Computed values

According to DFT-r2SCAN, rhombohedral GaAlAsP [#160] (plane: (0 0 1), along: 1 0 0) has an ideal shear strength of 7.6 GPa and a shear strain at maximum shear stress of 30 %.